First-principles data

When the (010) surface of WMoSi4 in Cmmm (15.6 Å film) is calculated with PET-OMAD-S (machine-learned potential), the specific surface energy is 2.4 J/m2.

We ran revTPSS on ordered PbS₀.₈Se₀.₂ (100) in C2/m (18.5 Å thick film) (remark: doubtful: it includes the strain energy of another functional's geometry) and found that its specific surface energy is 0.4 J/m2.

We ran PBE on NaCl-type MgSe (001) (8.2 Å thick film) (remark: doubtful: it includes the strain energy of another functional's geometry) and found that its specific surface energy is 0.3 J/m2.

When ordered Zr₀.₂₅Ti₀.₇₅N (110) in P4/mmm (6.5 Å thick film) is calculated with PBEsol, the specific surface energy is 1.4 J/m2.